Simulation summary

[PET-OMAD-S+D3(BJ) (machine-learned potential)] (112̄0) trigonal Cl6 Ir1 Na1 Rb2 surface in P3̄m1, trigonal, 14.0 Å thick: E_surf = 0.32 J/m²
[HISS] Ca3Pd4Sn2 in C2/m, (010) surface, 4.5 Å film (remark: doubtful): DOS within ~0.2 eV of EF = 0.308 states/eV per atom
[HSE12] trigonal Pt2 Si1 in P31m, trigonal, Ni atom occupying a Pt lattice site (11-fold site), 1-in-18 replacement: DOS within ~0.4 eV of EF = 0.127 states/eV per atom
[DFT (PBEsol)] monoclinic Ag1 Fe1 O8 S2 in C2/m, monoclinic, neutral native O interstitial, 36 atoms/cell (remark: not the ground state): total spin magnetic moment of the cell = 15 Bohr magnetons, largest local spin magnetic moment μ_spin = 3.867 Bohr magnetons
[HSE06 hybrid DFT] (110) tetragonal Co2 Pd1 Sc3 surface in P4/mmm, tetragonal, 6.7 Å thick (remark: doubtful): DOS within ~0.2 eV of EF = 0.364 states/eV per atom
[r2SCAN meta-GGA] tetragonal O4 Pt1 Sn1 in I4₁md, tetragonal, F atom occupying an O lattice site (next to 1 Pt and 2 Sn), 1-in-16 replacement (remark: doubtful: two programs disagree under PBEsol): calculated gap between the highest occupied and lowest unoccupied levels = 0.683 eV
[optB88-vdW] (112̄0) trigonal Cl6 In1 Rb1 Sn1 surface in P312, trigonal, 7.0 Å thick: E_vac − E_VBM = 6.92 eV
[DFT (PBEsol)] Sr4NiPd3In4 in Pm: formation energy per atom = -0.55 eV atom⁻¹
[r2SCAN meta-GGA] tetragonal Ge1 O4 Zr1 in I4₁/a, tetragonal, Zn atom occupying a Zr lattice site, 1-in-8 replacement: substitution energy E_sub = 11.68 eV
[TM] Ge3Te4, (001) film, about 12 Å thick, with S for the outermost Te: work function Φ = 5.13 eV
[HSE06 hybrid DFT] orthorhombic Ir4 Sc1 Ti2 V2 Y1 in C222, orthorhombic: formation energy per atom = -0.78 eV atom⁻¹
[HISS] (101) tetragonal Ga1 Mg4 Sn1 surface in P4/mmm, tetragonal, 3.8 Å thick: DOS within ~0.2 eV of EF = 0.488 states/eV per atom
[RS-DDH] orthorhombic Ba2 Ca1 O6 Pd3 in Fmmm, orthorhombic, Sr atom occupying a Ba lattice site (8-fold site), 12.5% Sr doping: calculated largest spacing between adjacent energy levels near the Fermi level = 3.346 eV, calculated gap between the highest occupied and lowest unoccupied levels = 3.346 eV
[DFT (PBEsol)] Ti2MoMn3 in P4/mmm, (110) surface, 6.2 Å film: E_surf = 3.01 J/m²
[DFT (PBEsol)] MgY4In3, (100) film, about 10 Å thick ({110} on the underlying cubic axes), with Pb for the outermost In: work function Φ = 3.74 eV
[AM05] MgZn2S3 in I-4m2, (100) surface, 3.8 Å film: electron affinity (EA) = 2.87 eV
[r2SCAN meta-GGA] MgCd2HgTe4 in P3m1, (11-20) surface, 9.2 Å film: E_surf = 0.23 J/m²
[HSE06 hybrid DFT] (100) tetragonal Ga2 Ni2 Sr1 surface in P4/nmm, tetragonal, 6.3 Å thick (remark: doubtful: it includes the strain energy of another functional's geometry): E_surf = 0.97 J/m²
[HSE06 hybrid DFT] In5AsSb4 in Cm, neutral In-on-Sb antisite (site 2 of 4), 30-atom cell, from the pure elements (remark: doubtful: it includes the strain energy of another functional's geometry): defect formation enthalpy ΔHf = 1.99 eV
[BEEF-vdW] (001) triclinic Ca2 Mn1 N3 surface in P1̄, triclinic, 17.3 Å thick: DOS within ~0.2 eV of EF = 0.344 states/eV per atom, spin polarisation of the electronic states near the Fermi level = 66.18 %, largest local spin magnetic moment μ_spin = 0.904 Bohr magnetons
[r2SCAN meta-GGA] Fe2 Rh1 Zr3, slab model of the (110) surface, ~9 Å thick ({110} of the parent cubic lattice) (remark: doubtful): work function Φ = 4.06 eV
[r2SCAN meta-GGA] tetragonal Ag3 Cu1 I4 in I4̄2m, tetragonal: lattice parameter a = 6.437 Å, unit cell dimension c = 12.82 Å
[r2SCAN+D3(BJ)-ATM] Mg2CuAs2O8 in P-1, (001) surface, 18.6 Å film: electron affinity (EA) = 5.81 eV
[HISS] (010) orthorhombic Cr1 N3 Zr2 surface in Immm, orthorhombic, 9.0 Å thick: magnetic moment per atom = 0.41 Bohr magnetons per atom